Simulation summary

SiO$_{2}$(101) (α-cristobalite, 4.9 single silanols/nm²), reaction Ge-O-H* + ZrCl4 → Ge-O-ZrCl3* + HCl (next cycle's ligand exchange; following O-H* + GeCl4 → O-GeCl3* + HCl and then O-GeCl3* + H2O → O-GeCl2(OH)* + HCl and then O-GeCl2(OH)* + H2O → O-GeCl(OH)2* + HCl and then O-GeCl(OH)2* + H2O → O-Ge(OH)3* + HCl; the grafted Ge is bonded to one O of the surface), slab area 1.63 nm² per cell by transition-state theory on rev-vdW-DF2//r²SCAN+rVV10 (remark: r2SCAN+rVV10 missed its lab check on barriers; a lower path may exist; the products lie above the transition state) => base-10 log of the elementary-step rate constant, in s⁻¹, from the adsorbed initial state at 100 °C 1.7, base-10 log of the elementary-step rate constant, in s⁻¹, from the adsorbed initial state at 200 °C 4.0, base-10 log of the elementary-step rate constant, in s⁻¹, from the adsorbed initial state at 300 °C 5.5, base-10 log of the elementary-step rate constant, in s⁻¹, from the adsorbed initial state at 400 °C 6.6
Ge(110) surface with its remaining dangling bonds terminated by H, reaction SiCl3* + H* → SiCl2* + HCl(g) (elimination from an adsorbed fragment; the group's Cl leaves with the other site's H) at two bonded surface atoms (Ge-SiCl3 and Ge-H), periodic surface cell, 1.36 nm² by transition-state theory on RPBE//r²SCAN+rVV10 (remark: not checked against measurements; a state with two lone dangling bonds may have a lower, spin-polarized form) => log10 k (k in s⁻¹) at 300 °C -5.5, log10 k (k in s⁻¹) at 400 °C -2.7, log10 k (k in s⁻¹) at 500 °C -0.6